Task: estimate the r2SCAN+rVV10 result for the band of the scissor of CH2 bonded to C and N (mixed with the antisymmetric deformation of CH3 bonded to C; the lower in wavenumber of 2 such; one mode per cell) at the reacting site before the step O-H* + O-Hf(NEtMe)3* → (O)2Hf(NEtMe)2* + HNEtMe (earlier: Hf(NEtMe)4 binds at O-H and loses NEtMe as HNEtMe) on amorphous SiO<sub>2</sub> slab bearing 4.1 OH per square nanometer of surface (1.5 nm² cell) (remark: one small patch, and a learned potential made the glass).
Answer: share of the named motion in the band 60 %

Q: What does r2SCAN+rVV10 give for the band of the rock of SiH3 bonded to Si (2 modes per cell) at the reacting site after the step Si2H6(g) → Si2H5* + H* (at the two atoms of one dimer (bare Si and bare Si)) on (2×1) Si(001) with H termination everywhere else (2.4 nm² cell) (remark: the product may have lower forms)?
A: The share of the named motion in the band is 58 %.